DFT results

Calculations on triclinic AuGeF6 (P-1, #2) with r2SCAN+rVV10 shifted to the HSE06 gap yield a refractive index at 589 nm (at 25° from b) of 1.56, a refractive index at 589 nm (at 10° from c) of 1.67 and a refractive index at 589 nm (at 28° from a) of 1.68.

Calculations on Nb5GaSn2 (I4/mcm) with r²SCAN yield an energy of formation of -0.31 eV/atom.